Calculated properties

Formula  Symmetry  Case  Functional  Remark  Isotropic component of the ¹⁷⁷Hf hyperfine tensor [MHz]  ¹⁷⁷Hf anisotropic hyperfine parameter b (A∥ = a + 2b) [MHz]
monoclinic HfO2  P21/c  Mg on Hf's site next to Nb on Hf's site, charge -2, spin 1/2, about C1 symmetry, nucleus: Hf with 7 O at 2.06 to 2.27 Å, 3.28 Å from the atom with the most spin  r2SCAN on HSE06 geometries  hardly checked against measurements for such a metal; the isotropic part lacks core polarization  9.19  0.23